Calculated properties

Formula & Space group & System & Theory & Work function φ [eV] \\
\hline
Nb3GaSi & Cmmm & (210) surface & r²SCAN & 4.27 \\
LaNi4Si & Cmmm & (221) surface, no spin & LDA & 3.96 \\